First-principles data

formula, symmetry, case, functional, result
Al3Fe2Mn, #65, at 2 GPa, DFT (PBEsol), magnetic moment 0.5 μB/atom
B3C5U4, #25, +1.2% uniaxial strain along [100], r2SCAN meta-GGA, volume 12 Å³/atom
DyCuPb, F-43m, -, PBEsol+SOC, "density of states within about 0.2 eV of the Fermi level 2.587 states/eV per atom; largest spin moment on one atom 4.562 μB; largest orbital moment on one atom, in size 3.084 μB"
Bi2MoO6, #121, -, PBEsol+SOC, calculated smallest direct gap 2.376 eV